Calculated properties

When PbSnO2 (space group P4/nmm) (-1.6% biaxial strain in the (001) plane) is calculated with PBE+D3(BJ), the calculated smallest direct gap is 1.556 eV. When ringwoodite (dimagnesium silicate) (-1% (001) biaxial strain) is calculated with mBJ, the calculated smallest direct gap is 7.054 eV. In the lab, unstrained Mg2SiO4 (forsterite, Pnma) shows a band gap of 8.8 eV.